First-principles data

gaseous Pd(iPrCp)2 by PBE0-D3(BJ) (remark: a ground state's spin is unsure) -> shortest center-to-ligand Pd-C distance 2.348 angstrom, longest Pd–C distance from central atom to ligand 2.377 angstrom, partial charge on the central Pd from IAO population analysis 0.82 e, q_Bader(Pd), central atom 0.50 e
gaseous Pd(allyl)(NH2)⁻, doublet, anion of: (allyl)(amido)palladium by ωB97X-D3(BJ) -> smallest palladium–carbon internuclear separation (central atom to ligand) 2.122 angstrom, longest Pd(center)–C(ligand) distance 2.390 angstrom, internuclear separation R(Pd–N) 2.045 angstrom, N-Pd-allyl angle 164 degrees